compound, symmetry, case, functional, result
cobalt disilicide, #225, "(111) cleavage through a layer of substitutional Sb on Si sites, C1 fluorite type, Sb density 2.05 nm⁻² (1/4 planar primitive cells), cell kept neutral, split between atomic planes 1.53 Å apart, Si as the outermost layer on each side", r2SCAN meta-GGA, rigid decohesion energy at an opening of 0.25 Å 0.361 J m-2; rigid decohesion energy at an opening of 0.45 Å 0.867 J m-2; rigid decohesion energy at an opening of 0.65 Å 1.370 J m-2; rigid decohesion energy at an opening of 0.9 Å 1.902 J m-2; rigid decohesion energy at an opening of 1.4 Å 2.528 J m-2; rigid decohesion energy at an opening of 2.2 Å 2.777 J m-2
molybdenum disilicide, #139, "(001) cleavage through a layer of substitutional W on Mo sites, C11b-type structure, W coverage 2.44 nm⁻² (1 per 4 in-plane primitive cells), neutral supercell, cut across a 1.33 Å interplanar gap, both faces Si-terminated", r2SCAN meta-GGA, rigid decohesion energy at an opening of 0.25 Å 0.404 J m-2; rigid decohesion energy at an opening of 0.45 Å 1.043 J m-2; rigid decohesion energy at an opening of 0.58 Å 1.502 J m-2; rigid decohesion energy at an opening of 0.65 Å 1.750 J m-2; rigid decohesion energy at an opening of 0.9 Å 2.599 J m-2; rigid decohesion energy at an opening of 1.4 Å 3.890 J m-2